First-principles data

Q: What does optB88-vdW//rev-vdW-DF2 give for Ir(CH$_2$CHCH$_2$)(CO)$_3$(ads) → Ir(CH$_2$CCH$_2$)(CO)$_3$(ads) + H(ads) on Ir(111) at a CH$_2$CHCH$_2$ precoverage of 3.1 nm⁻² (1.61 nm² cell) (remark: the same calculation in rev-vdW-DF2 missed its lab check on clean surfaces' barriers; a bond is so stretched that an adsorbate may be little more than its pieces; a ligand is bound by another atom than usual; the barrier may be far too high, as the path may not begin at the reactant's lowest pose)?
A: The activation energy from the adsorbed reactant is 0.50 eV.

Task: estimate the r2SCAN+rVV10//rev-vdW-DF2 result for the reaction Ni(PF3)4* → Ni(PF3)3* + PF3* on Al/Ni-terminated NiAl(110) precovered with 2.4 CH3 per nm² (1.64 nm² cell) (remark: the same calculation in rev-vdW-DF2 missed its lab check on clean surfaces' barriers).
Answer: activation energy from the adsorbed reactant 1.47 eV, E$_{TS}$ − E(gas-phase reactant) 0.83 eV and transition-state energy relative to that on the clean surface, both referenced to the gas phase -0.18 eV

Task: estimate the r2SCAN+rVV10//rev-vdW-DF2 result for the reaction Ni(dmap)2* → Ni(dmap)* + dmap* on Ni/Si-terminated NiSi(111) precovered with 3.9 I per nm² (1.54 nm² cell, dmap: 1-dimethylamino-2-propoxide) (remark: the same calculation in rev-vdW-DF2 missed its lab check on clean surfaces' barriers).
Answer: activation energy from the adsorbed reactant 0.57 eV

Q: What does optB88-vdW//rev-vdW-DF2 give for CHCHCHCHC(a) → CCHCHCHC(a) + H(a) on the Si-terminated (110) face of Mo$_5$Si$_3$ (remark: the same calculation in rev-vdW-DF2 missed its lab check)?
A: The activation energy from the adsorbed reactant is 0.69 eV.

Q: What does r2SCAN+rVV10//rev-vdW-DF2 give for the reaction Ti(N(CH3)2)2Cl2* → Ti(N(CH3)2)Cl2* + N(CH3)2* on Al-terminated γ-TiAl(110) precovered with 17.5 Al per nm² (1.37 nm² cell) (remark: the same calculation in rev-vdW-DF2 missed its lab check on clean surfaces' barriers; the energy of spin polarization is rev-vdW-DF2's; the slab's lower magnetic state isn't used)?
A: The activation energy from the adsorbed reactant is 0.49 eV, the E$_{TS}$ − E(gas-phase reactant) is -1.37 eV and the transition-state energy relative to that on the clean surface, both referenced to the gas phase is 0.38 eV.

Q: What does RPBE//rev-vdW-DF2 give for the reaction CF3CHCHC(CF3)O* → CF3CCHC(CF3)O* + H* on Al/Cu-terminated θ-CuAl2(101) (remark: the surface itself rearranges)?
A: The activation energy from the adsorbed reactant is 1.53 eV.

Q: What does rev-vdW-DF2 give for CH$_3$CH$_2$I(ads) → CH$_3$CHI(ads) + H(ads) on Ru(0001) at a PhEt precoverage of 1.3 nm⁻² (1.59 nm² cell, PhEt: ethylbenzene) (remark: this method missed its lab check on clean surfaces' barriers; further bonds break past the saddle; the top lies below the separated reactants or products)?
A: The activation energy from the adsorbed reactant is 0.94 eV.

Q: What does rev-vdW-DF2 give for the dissociation of adsorbed Co(CH$_2$CHCH$_2$)(CO)$_3$ into adsorbed Co(CH$_2$CHCH)(CO)$_3$ and H on Co/Si-terminated CoSi(100) with 5.1 preadsorbed I atoms per nm² (1.56 nm² cell) (remark: this method missed its lab check on clean surfaces' barriers)?
A: The activation energy from the adsorbed reactant is 1.72 eV and the E$_{TS}$ − E(gas-phase reactant) is 1.34 eV.

Q: What does r2SCAN+rVV10//rev-vdW-DF2 give for the reaction Si2H6* → 2 SiH3* on Si-terminated tetragonal WSi2(112) precovered with 4.8 CH3 per nm² (1.24 nm² cell) (remark: the same calculation in rev-vdW-DF2 missed its lab check on clean surfaces' barriers; the barrier may be too high, as the path starts above the reactants' lowest state; the layer rearranges into a higher form than its reference, and a lower one may exist)?
A: The activation energy from the adsorbed reactant is 1.87 eV, the activation barrier for the back reaction starting from separately adsorbed products is 2.09 eV, the E$_{TS}$ − E(gas-phase reactant) is 1.62 eV and the transition-state energy relative to that on the clean surface, both referenced to the gas phase is 1.51 eV.

Q: What does optB88-vdW//rev-vdW-DF2 give for NH$_3$* → NH$_2$* + H* on N-precovered, Si-terminated TaSi$_2$(10$\bar{1}$2) (7.9 N/nm²) (1.53 nm² cell) (remark: the same calculation in rev-vdW-DF2 missed its lab check on clean surfaces' barriers; the surface itself rearranges; the barrier may be too high, as the path starts above the reactants' lowest state; the layer rearranges into a higher form than its reference, and a lower one may exist; the search may have missed a lower arrangement of the layer; may include a further rebuilding of the surface)?
A: The activation energy from the adsorbed reactant is 1.40 eV and the activation barrier for the back reaction starting from separately adsorbed products is 2.41 eV.

Q: What does optB88-vdW//rev-vdW-DF2 give for the surface reaction AlH$_3$I* → AlH$_3$* + I* over η2-CuAl(001) (Al/Cu termination, b < c < a setting) (remark: the same calculation in rev-vdW-DF2 missed its lab check)?
A: The activation energy from the adsorbed reactant is 0.47 eV.

Q: What does r2SCAN+rVV10//rev-vdW-DF2 give for CH$_3$OH* dissociation to CH$_2$OH* + H* on Cl/Mo(110) with 5.3 Cl atoms/nm² (1.12 nm² cell) (remark: the same calculation in rev-vdW-DF2 missed its lab check on clean surfaces' barriers; the barrier may be too high, as the path starts above the reactants' lowest state)?
A: The activation energy from the adsorbed reactant is 1.01 eV and the transition-state energy relative to that on the clean surface, both referenced to the gas phase is 0.48 eV.

Q: What does r2SCAN+rVV10//rev-vdW-DF2 give for SiHCl$_3$* → SiCl$_3$* + H* on Si-terminated tetragonal MoSi$_2$(112) with 16.9 preadsorbed Si atoms/nm² (1.24 nm² cell) (remark: the same calculation in rev-vdW-DF2 missed its lab check on clean surfaces' barriers; the surface itself rearranges; the layer rearranges into a lower form than its reference; the layer has a lower arrangement that the search missed; counts from the reactant's rearranged layer)?
A: The activation energy from the adsorbed reactant is 0.51 eV.

Q: What does r2SCAN+rVV10//rev-vdW-DF2 give for the reaction SiH3Cl* → SiH2Cl* + H* on Si-terminated IrSi(011) (axes b < a < c) precovered with 2.5 CH2CHCH2 per nm² (1.57 nm² cell) (remark: the same calculation in rev-vdW-DF2 missed its lab check on clean surfaces' barriers; the layer rearranges into a higher form than its reference, and a lower one may exist; DFT didn't follow the whole path)?
A: The activation energy from the adsorbed reactant is 0.26 eV, the activation barrier for the back reaction starting from separately adsorbed products is 2.73 eV, the E$_{TS}$ − E(gas-phase reactant) is -0.06 eV and the transition-state energy relative to that on the clean surface, both referenced to the gas phase is 0.43 eV.

Q: What does RPBE//rev-vdW-DF2 give for the reaction Rh(EtCp)(CO)2* → Rh(cyclo[C(CHCH3)CHCHCHCH])(CO)2* + H* on Rh(111) precovered with 10.2 O per nm² (1.57 nm² cell) (remark: the barrier may be far too high, as the path may not begin at the reactant's lowest pose; the reactant is unbound in this method, so this means little)?
A: The activation energy from the adsorbed reactant is 1.80 eV.

Task: estimate the optB88-vdW//rev-vdW-DF2 result for the reaction Hf(N(CH3)2)3(NH3)* → Hf(N(CH3)2)2(NH3)* + N(CH3)2* on Hf/N-terminated HfN(100) (remark: the same calculation in rev-vdW-DF2 missed its lab check).
Answer: activation energy from the adsorbed reactant 0.60 eV

Task: estimate the optB88-vdW//rev-vdW-DF2 result for the reaction Ru(EtCp)2* → Ru(cyclo[C(CHCH3)CHCHCHCH])(EtCp)* + H* on Al-terminated RuAl(100) precovered with 1.9 (EtCp) per nm² (1.61 nm² cell) (remark: the same calculation in rev-vdW-DF2 missed its lab check on clean surfaces' barriers; the layer has a lower arrangement that the search missed; the layer rearranges into a higher form than its reference, and a lower one may exist; the search may have missed a lower arrangement of the layer).
Answer: activation energy from the adsorbed reactant 1.68 eV, E$_{TS}$ − E(gas-phase reactant) 0.51 eV and transition-state energy relative to that on the clean surface, both referenced to the gas phase 0.12 eV

Task: estimate the rev-vdW-DF2 result for the bond scission of adsorbed CFO that gives CO* and F* on platinum (111) (remark: this method missed its lab check).
Answer: activation energy from the adsorbed reactant 0.28 eV

Task: estimate the rev-vdW-DF2 result for the Co(CH$_2$CHCH$_2$)(CO)$_3$* → Co(CO)$_3$* + CH$_2$CHCH$_2$* step on Si-terminated CoSi$_2$(111) already holding 5.4 CH$_3$* per nm² (1.49 nm² cell) (remark: this method missed its lab check on clean surfaces' barriers; the surface itself rearranges; the barrier may be far too high, as the path may not begin at the reactant's lowest pose; a lower path may have been missed).
Answer: activation energy from the adsorbed reactant 2.11 eV

Q: What does r2SCAN+rVV10//rev-vdW-DF2 give for the reaction H2* → 2 H* on Ru/Si-terminated CsCl-type RuSi(110) precovered with 6.2 P per nm² (0.97 nm² cell) (remark: the same calculation in rev-vdW-DF2 missed its lab check on clean surfaces' barriers)?
A: The activation energy from the adsorbed reactant is 0.67 eV, the activation barrier for the back reaction starting from separately adsorbed products is 0.79 eV and the E$_{TS}$ − E(gas-phase reactant) is 0.59 eV.

Q: What does r2SCAN+rVV10//rev-vdW-DF2 give for the cyclo[CH(SiI$_2$)CHCHCHCH]* → cyclo[CH(SiI)CHCHCHCH]* + I* step on C54-TiSi$_2$(131) (Si/Ti termination, axes a < b < c) (remark: the same calculation in rev-vdW-DF2 missed its lab check)?
A: The activation energy from the adsorbed reactant is 0.21 eV.

Q: What does rev-vdW-DF2 give for SiCl$_3$* → SiCl$_2$* + Cl* on O-precovered, Si-terminated NiSi$_2$(111) (7.8 O/nm²) (1.15 nm² cell) (remark: this method missed its lab check on clean surfaces' barriers; the surface itself rearranges; the layer rearranges into a lower form than its reference; the layer has a lower arrangement that the search missed; counts from the reactant's rearranged layer; the search may have missed a lower arrangement of the layer; may include a further rebuilding of the surface)?
A: The activation energy from the adsorbed reactant is 0.25 eV.

Q: What does r2SCAN+rVV10//rev-vdW-DF2 give for the reaction SiH3Cl* → SiH3* + Cl* on Si-terminated NbSi2(10-12) precovered with 9.1 Cl per nm² (1.53 nm² cell) (remark: the same calculation in rev-vdW-DF2 missed its lab check on clean surfaces' barriers; the surface itself rearranges; the layer rearranges into a lower form than its reference; an adsorbed state may be short-lived; the layer has a lower arrangement that the search missed; the barrier may be too high, as the path starts above the reactants' lowest state; counts from the reactant's rearranged layer; the top may be too high, as its layer is in a higher form than the reactant's; the search may have missed a lower arrangement of the layer; may include a further rebuilding of the surface)?
A: The activation energy from the adsorbed reactant is 2.91 eV.

Q: What does rev-vdW-DF2 give for the fragmentation of surface-bound CHCHCHCHC into CHCHC and C$_2$H$_2$ adsorbates on ZrSi$_2$(021) (Si as the terminating layer, unit cell edges c < a < b) (remark: this method missed its lab check)?
A: The activation energy from the adsorbed reactant is 0.67 eV.